{"compound": "VTi4Ge3", "space_group": "I4/mcm, #140", "method": "DFT-r2SCAN", "enthalpy of formation [eV atom⁻¹]": -0.69}
{"compound": "Hf15MgSi16", "space_group": "Cm, #8", "method": "DFT-r2SCAN", "enthalpy of formation [eV atom⁻¹]": -0.78}